Ba2Ag (space group I4/mcm) | optB88-vdW (remark: doubtful: it includes the strain energy of another functional's geometry) | formation energy -0.21 eV per atom
Mg₂CoZn₂Ag (space group C2/m) | HSE06 hybrid DFT | formation energy 0.06 eV per atom